crystal  space group  method  result
tetragonal Ni4BSi  P4/mmm  WC  calculated bandgap 0.00 eV
orthorhombic Nb5Ga6  Cmmm  PET-MAD-S 1.6 (machine-learned potential)  min. optical phonon freq. at Γ (imag. as negative) 45.98 cm-1
Ca4ZnCu5In2  Amm2  HISS  calculated bandgap 0.00 eV
tetragonal TaRuFe2  P4/mmm  PBEsol  mean atomic volume 12.9 Å³ per atom
tetragonal Mn2AlZn  P4/mmm  r2SCAN  C12 53.45 GPa; C13 66.97 GPa; C33 112.8 GPa; C44 102.0 GPa; maximum spin magnetic moment on a single atom 3.272 μ_B; ν_VRH 0.210
monoclinic MnVSe3  P2_1/m  r2SCAN+rVV10  net magnetic moment μ 0.00 Bohr magnetons per atom
C12H4N2Se2  P-1  r2SCAN+D3(BJ)  electron band mass 1.76 m₀
Mg3YLu2Rh2Au  Amm2  PET-OMat-S (machine-learned potential)  min. optical phonon freq. at Γ (imag. as negative) 65.63 cm-1
trigonal NbW3S7Te  P3m1  rVV10  formation energy per atom -0.81 eV/atom
rhombohedral Ba2ZnB2O6  R-3m  r2SCAN  harmonic average of the effective mass of holes over crystal directions 1.365 m₀
hexagonal HfCuSn  P-62m  PBEsol  mean atomic volume 18.1 Å³ per atom
TaMoRuRh5  Pmm2  SevenNet-0 (machine-learned potential)  bulk modulus B0 245 GPa